Simulation summary

intermetallic CuZn5Ga4 [R-3m] by r²SCAN → cell volume per atom 15.2 Å3/atom
URhGa5 [P4/mmm], +0.8% uniaxial strain along [100] by HSE → theoretical band gap E_g 0.00 eV
intermetallic Ti5Mo3 [P4/mmm], -2.25% uniaxial deformation along [001] by r²SCAN → D(E) averaged from about 0.2 eV below to about 0.2 eV above E_F 1.477 states/eV per atom, strain energy per atom 2.387 meV per atom, uniaxial tensile stress (negative in compression) -2.352 GPa
intermetallic Co6AlGa [P4/mmm], -0.75% biaxial strain parallel to (110) by r²SCAN → D(E) averaged from about 0.2 eV below to about 0.2 eV above E_F 0.624 states/eV per atom, near-E_F spin polarization -47.78 %, largest atomic spin magnetic moment 1.779 μB
cobalt nickel aluminum silicide (CoNiAlSi2) [P21/m] by r²SCAN → theoretical band gap E_g 0.00 eV
bismuth ruthenium titanium oxide (Bi2RuTiO6) [C2/m], pressurized to 16 GPa by GGA-PBEsol → cell volume per atom 11.3 Å3/atom
lead mercury sulfide (Pb3Hg2S5) [I4/mmm] by r2SCAN+rVV10 → formation energy -0.49 eV per atom
PdSiS2Te [C2/m] by r2SCAN+rVV10 → cell volume per atom 23.5 Å3/atom
Pb2CdSeTe2 [I4/mmm] by OFR2 (remark: doubtful: it includes the strain energy of another functional's geometry) → formation energy -0.43 eV per atom
CdPb3Se4 [I-42m] by optB88-vdW (remark: without LO-TO splitting) → highest-frequency Γ mode without LO–TO splitting 152 cm^-1
Mo3Si4C7 [R3m], pressurized to 7.5 GPa by PET-OMat-S (machine-learned potential) → cell volume per atom 11.0 Å3/atom
GeBi2Sb2Te7 [P-3m1] by HSE06@PBE → theoretical minimum direct band gap 0.524 eV